DFT results

As₂Se₃ (diarsenic triselenide) (C2/m), carriers: electrons
functional: HSE06
electron mass in HSE06, in the lightest direction: 0.10 mₑ
electron mass in HSE06, in the heaviest direction: 4.28 mₑ
assured density-of-states mass of the electrons in HSE06: 0.54 mₑ
complexity factor of the electrons in HSE06: 6.8
assured complexity factor of the electrons in HSE06: 5.3
least vertical distance from the electrons' band to the next, near its edge, in HSE06: 0.17 eV

InO(NO₃) (I4̄), carriers: electrons
functional: HSE06
electron mass in HSE06, in the lightest direction: 0.44 mₑ
electron mass in HSE06, in the heaviest direction: 1.04 mₑ
density-of-states mass of the electrons in HSE06: 0.74 mₑ
assured density-of-states mass of the electrons in HSE06: 0.74 mₑ
complexity factor of the electrons in HSE06: 1.1
assured complexity factor of the electrons in HSE06: 1.1

ZnBe₅Te₆ (P3m1)
functional: HSE06
electron mass in HSE06, in the lightest direction: 0.32 mₑ
electron mass in HSE06, in the heaviest direction: 1.73 mₑ
least vertical distance from the electrons' band to the next, near its edge, in HSE06: 0.09 eV
assured density-of-states mass of the electrons in HSE06: 1.78 mₑ
least vertical distance from the electrons' band to the next, near its edge, in HSE06, up to 5 eV: 0.09 eV

HfSn₂S₄ (Pnma), carriers: electrons
functional: HSE06
electron mass in HSE06, in the lightest direction: 0.24 mₑ
electron mass in HSE06, in the heaviest direction: 11.89 mₑ
assured density-of-states mass of the electrons in HSE06: 2.47 mₑ
complexity factor of the electrons in HSE06: 6.9
assured complexity factor of the electrons in HSE06: 6.9
least vertical distance from the electrons' band to the next, near its edge, in HSE06: 0.00 eV

ZrSe2S (P21/m), carriers: both
functional: HSE06
electron mass in HSE06, in the lightest direction: 0.08 mₑ
electron mass in HSE06, in the heaviest direction: 3.95 mₑ
assured density-of-states mass of the electrons in HSE06: 0.82 mₑ
complexity factor of the electrons in HSE06: 6.4
assured complexity factor of the electrons in HSE06: 6.4
least vertical distance from the electrons' band to the next, near its edge, in HSE06: 0.16 eV

Sr₄Bi₂Te (I4̄2d), carriers: both
functional: HSE06
electron mass in HSE06, in the lightest direction: 0.10 mₑ
electron mass in HSE06, in the heaviest direction: 0.15 mₑ
density-of-states mass of the electrons in HSE06: 0.12 mₑ
assured density-of-states mass of the electrons in HSE06: 0.12 mₑ
complexity factor of the electrons in HSE06: 0.9
assured complexity factor of the electrons in HSE06: 0.9

CeInNSe₂ (R3̄m), carriers: electrons
functional: HSE06
electron mass in HSE06, in the lightest direction: 20.3 mₑ
electron mass in HSE06, in the heaviest direction: 41.65 mₑ
assured density-of-states mass of the electrons in HSE06: 2.70 mₑ
complexity factor of the electrons in HSE06: 0.2
assured complexity factor of the electrons in HSE06: 0.2
least vertical distance from the electrons' band to the next, near its edge, in HSE06: 0.04 eV

CuPS (P31), carriers: electrons
functional: HSE06
electron mass in HSE06, in the lightest direction: 0.36 mₑ
electron mass in HSE06, in the heaviest direction: 0.73 mₑ
assured density-of-states mass of the electrons in HSE06: 1.30 mₑ
complexity factor of the electrons in HSE06: 3.6
assured complexity factor of the electrons in HSE06: 3.6
least vertical distance from the electrons' band to the next, near its edge, in HSE06: 0.01 eV